Computed values

DFT-r2SCAN predicts that neutral V_H in CrH₆K₂Na in No. 225 (30-atom cell, from the pure elements) has a formation energy E_f of 0.98 eV.